Calculated properties

[GFN1-xTB (tight binding)] AlGa3O6 in R3, +3% biaxial strain in the (0001) plane: total energy per atom referenced to zero strain = 16.45 meV atom⁻¹, half-trace of the in-plane stress tensor (compression negative) = 8.175 GPa
[PET-MAD-S 1.6 (machine-learned potential)] rhombohedral BaTiO3, (0001) in-plane biaxial strain of +0.8%: total energy per atom referenced to zero strain = 1.527 meV atom⁻¹, half-trace of the in-plane stress tensor (compression negative) = 2.297 GPa
[PET-OMAD-S (machine-learned potential)] GeSi4 in R3m, rhombohedral, (10-10) in-plane biaxial strain of +1%: total energy per atom referenced to zero strain = 2.198 meV atom⁻¹, half-trace of the in-plane stress tensor (compression negative) = 1.682 GPa
[MACE-MPA-0 (machine-learned potential)] HfSnS2Se2, freestanding sheet, +1.5% uniaxial strain along the shortest lattice vector: total energy per atom referenced to zero strain = 1.702 meV atom⁻¹, σ_2D (uniaxial, tensile positive) = 0.872 N/m
[MEAM (force field)] MnFe2Ni in P4/mmm, tetragonal, under uniaxial strain of +2% in the [001] direction: total energy per atom referenced to zero strain = 1.223 meV atom⁻¹, axial stress under uniaxial loading (tensile positive) = 1.714 GPa
[PET-OMat-S (machine-learned potential)] orthorhombic Ti3Sn, under uniaxial strain of +2% in the [010] direction: total energy per atom referenced to zero strain = 2.110 meV atom⁻¹, axial stress under uniaxial loading (tensile positive) = 1.944 GPa
[PBE+D3(BJ)] Se in P3121, +2% biaxial strain in the (0001) plane, other dimensions held: total energy per atom referenced to zero strain = 2.245 meV atom⁻¹, half-trace of the in-plane stress tensor (compression negative) = 0.784 GPa
[GGA-PBEsol] In3As2Sb in P3m1, trigonal, under uniaxial strain of +1.5% in the [11-20] direction: total energy per atom referenced to zero strain = 1.046 meV atom⁻¹, axial stress under uniaxial loading (tensile positive) = 0.849 GPa
[GGA-PBE] NiCuAl in P3m1, trigonal, (10-10) in-plane biaxial strain of +3.6% (remark: doubtful: it includes the strain energy of another functional's geometry): total energy per atom referenced to zero strain = 4.977 meV atom⁻¹
[PET-OMat-S (machine-learned potential)] Sb4Se5S, sheet, -0.8% uniaxial strain in its plane, at right angles to a shortest lattice vector: total energy per atom referenced to zero strain = 0.061 meV atom⁻¹, σ_2D (uniaxial, tensile positive) = -0.086 N/m
[MACE-MPA-0 (machine-learned potential)] Co2SnSi in Imm2, orthorhombic, ε_biax = -3% in the (100) plane, all other strains zero: total energy per atom referenced to zero strain = 34.84 meV atom⁻¹, half-trace of the in-plane stress tensor (compression negative) = -13.61 GPa
[rigid-ion Morse (force field)] SnSiO4 in Cc, monoclinic, under uniaxial strain of -1.2% in the [010] direction (remark: doubtful: it relaxed to a cell whose proportions differ from the given one's by over 8%): total energy per atom referenced to zero strain = 0.608 meV atom⁻¹, axial stress under uniaxial loading (tensile positive) = -0.968 GPa
[PET-OMAD-S (machine-learned potential)] InAlAsP in Pmm2, orthorhombic, under uniaxial strain of -1% in the [100] direction: total energy per atom referenced to zero strain = 0.693 meV atom⁻¹, axial stress under uniaxial loading (tensile positive) = -0.913 GPa
[PET-MAD-S 1.6 (machine-learned potential)] B20 CoSi, (001) in-plane biaxial strain of -2%: total energy per atom referenced to zero strain = 11.03 meV atom⁻¹, half-trace of the in-plane stress tensor (compression negative) = -8.762 GPa
[GGA-PBEsol] CdSnHg2Se4 in Pmmm, orthorhombic, (001) in-plane biaxial strain of -3%: total energy per atom referenced to zero strain = 14.16 meV atom⁻¹, half-trace of the in-plane stress tensor (compression negative) = -3.187 GPa
[GGA-PBE] InBN2 in P-4m2, tetragonal, +1.5% [110] uniaxial strain, lateral dimensions fixed: total energy per atom referenced to zero strain = 2.061 meV atom⁻¹, axial stress under uniaxial loading (tensile positive) = 4.372 GPa
[rigid-ion Morse (force field)] Ba2ZrTiO6 in P4/mmm, tetragonal, ε_biax = -2.25% in the (001) plane, all other strains zero: total energy per atom referenced to zero strain = 19.34 meV atom⁻¹, half-trace of the in-plane stress tensor (compression negative) = -10.69 GPa
[GGA-PBE] TiSi in Cmmm, -2.4% uniaxial strain along [001], other dimensions held (remark: doubtful): total energy per atom referenced to zero strain = 7.766 meV atom⁻¹
[PET-OMat-S (machine-learned potential)] RbFeMo2O8 in P-3m1, trigonal, under uniaxial strain of +1.5% in the [1-100] direction: total energy per atom referenced to zero strain = 1.051 meV atom⁻¹, axial stress under uniaxial loading (tensile positive) = 1.257 GPa
[LAK] 4H-SiC, under uniaxial strain of +1% in the [11-20] direction: total energy per atom referenced to zero strain = 1.599 meV atom⁻¹, axial stress under uniaxial loading (tensile positive) = 4.972 GPa
[SevenNet-0 (machine-learned potential)] Hg2STe in R3m, rhombohedral, under uniaxial strain of -0.75% in the [11-20] direction: total energy per atom referenced to zero strain = 0.112 meV atom⁻¹, axial stress under uniaxial loading (tensile positive) = -0.157 GPa
[GGA-PBE] tetragonal perovskite PbTiO3, +3% [100] uniaxial strain, lateral dimensions fixed: total energy per atom referenced to zero strain = 6.136 meV atom⁻¹, axial stress under uniaxial loading (tensile positive) = 4.618 GPa
[PET-OMAD-S (machine-learned potential)] Ru4GeSi3 in R3, rhombohedral, (0001) in-plane biaxial strain of +1%: total energy per atom referenced to zero strain = 3.080 meV atom⁻¹, half-trace of the in-plane stress tensor (compression negative) = 3.692 GPa
[CHGNet 0.3.0 (machine-learned potential)] In3GaN4 in Cm, monoclinic, (001) in-plane biaxial strain of -2.4%: total energy per atom referenced to zero strain = 6.672 meV atom⁻¹, half-trace of the in-plane stress tensor (compression negative) = -2.997 GPa
[GGA-PBEsol] Sc3InN4 in P4/mmm, +1% uniaxial strain along [100]: total energy per atom referenced to zero strain = 1.222 meV atom⁻¹, axial stress under uniaxial loading (tensile positive) = 3.533 GPa
[MACE-MPA-0 (machine-learned potential)] Ga2PAs in Cm, monoclinic, (100) in-plane biaxial strain of -1%: total energy per atom referenced to zero strain = 2.142 meV atom⁻¹, half-trace of the in-plane stress tensor (compression negative) = -1.555 GPa
[r²SCAN] AgIn in P3m1, trigonal, ε_biax = +2.4% in the (0001) plane, all other strains zero: total energy per atom referenced to zero strain = 8.599 meV atom⁻¹, half-trace of the in-plane stress tensor (compression negative) = 2.611 GPa
[PET-OMAD-S (machine-learned potential)] Y3In3AlGaN8 in Cm, monoclinic, under uniaxial strain of +2.4% in the [001] direction: total energy per atom referenced to zero strain = 2.268 meV atom⁻¹, axial stress under uniaxial loading (tensile positive) = 1.740 GPa
[MEAM (force field)] MnFe2CoNi8 in C2/m, +2% uniaxial strain along [100]: total energy per atom referenced to zero strain = 3.046 meV atom⁻¹, axial stress under uniaxial loading (tensile positive) = 4.297 GPa
[DFT-LDA] Mg3S2Se in P-3m1, +2% biaxial strain in the (11-20) plane, other dimensions held: total energy per atom referenced to zero strain = 8.001 meV atom⁻¹, half-trace of the in-plane stress tensor (compression negative) = 3.503 GPa
[SevenNet-l3i5 (machine-learned potential)] PdNi in R-3m, rhombohedral, under uniaxial strain of -1.5% in the [11-20] direction: total energy per atom referenced to zero strain = 1.618 meV atom⁻¹, axial stress under uniaxial loading (tensile positive) = -2.655 GPa
[SCAN] MgZnO2 in P-4m2, tetragonal, ε_biax = +2% in the (001) plane, all other strains zero: total energy per atom referenced to zero strain = 8.620 meV atom⁻¹, half-trace of the in-plane stress tensor (compression negative) = 5.597 GPa